Computed values

Formula & Symmetry & Theory & Result \\
\hline
Ca2NiCuN & P4/mmm & r2SCAN meta-GGA & ρλ along the worst axis 31.0 ×10⁻¹⁶ Ω m² \\
Mg3Rh2Pt & Cmmm & r2SCAN meta-GGA & ρλ along the worst axis 11.2 ×10⁻¹⁶ Ω m² \\
La4Pd3Au & Pmm2 & r2SCAN meta-GGA & ρλ along the worst axis 21.6 ×10⁻¹⁶ Ω m² \\
Sr3NiZn3 & C2/m & r2SCAN meta-GGA & ρλ along the worst axis 36.5 ×10⁻¹⁶ Ω m² \\
Ta3WMn8 & P1 & r2SCAN meta-GGA & ρλ along the worst axis 24.0 ×10⁻¹⁶ Ω m²; spin polarization of the current 10 % \\
Fe5Pt6Al & Cmmm & r2SCAN meta-GGA & ρλ along the worst axis 14.4 ×10⁻¹⁶ Ω m²; spin polarization of the current 64 % \\
Bi4CuTe7 & P-3m1 & r2SCAN+rVV10 & ρλ along the worst axis 117 ×10⁻¹⁶ Ω m² \\
NiRh4CuAl2 & P4/mmm & r2SCAN meta-GGA & ρλ along the worst axis 13.6 ×10⁻¹⁶ Ω m²; spin polarization of the current 43 % \\
Zr3Ru4Al & Pmmm & r2SCAN meta-GGA & ρλ along the worst axis 25.9 ×10⁻¹⁶ Ω m² \\
Ta3Mn2Fe & P4/mmm & r2SCAN meta-GGA & ρλ along the worst axis 16.3 ×10⁻¹⁶ Ω m²; spin polarization of the current -1 % \\
CrMn2GaC & P4/mmm & r2SCAN meta-GGA & ρλ along the worst axis 23.7 ×10⁻¹⁶ Ω m² \\
Ti6AuC4 & Cmcm & r2SCAN meta-GGA & ρλ along the worst axis 46.9 ×10⁻¹⁶ Ω m² \\
LaPtZn2Ge & Imm2 & r2SCAN meta-GGA & ρλ along the worst axis 16.4 ×10⁻¹⁶ Ω m² \\
Co2NiZn8 & Immm & r2SCAN meta-GGA & ρλ along the worst axis 38.5 ×10⁻¹⁶ Ω m² \\
CrV3Se6 & P-1 & r2SCAN meta-GGA & ρλ along the worst axis 276 ×10⁻¹⁶ Ω m²; spin polarization of the current 100 % \\
CuAu7Al2 & I4/mmm & r2SCAN meta-GGA & ρλ along the worst axis 10.9 ×10⁻¹⁶ Ω m² \\